Calculated properties

compound, symmetry, method, result
B4C16HgMgN16, #164, HSE06+D3, calculated bandgap 6.44 eV
calcium titanium tin oxide (CaTi2SnO6), #26, HSE06, calculated bandgap 2.61 eV
intermetallic MnCo5Ga2, #139, r2SCAN, modulus of rigidity (G) 97 GPa; tensile modulus 248 GPa
SSe2Zn3, #9, r2SCAN+rVV10, relative area of the most exposed facet family in the Wulff construction 33 %; sphericity of the Wulff shape 0.905